First-principles data

[DFT-LDA] MoCuAl2 (space group P4/mmm), +2.4% biaxial strain in the (100) plane: volume = 13.7 Å³/atom
[GGA-PBEsol] tetragonal CsLiHgTe2 (space group I-4m2, no. 119): volume = 32.6 Å³/atom
[GGA-PBEsol] orthorhombic TaNb5Mo6 (space group Immm, no. 71): volume = 16.3 Å³/atom
[HSE] tetragonal Ru2NiPtSi2 (space group P4/mmm, no. 123): volume = 12.6 Å³/atom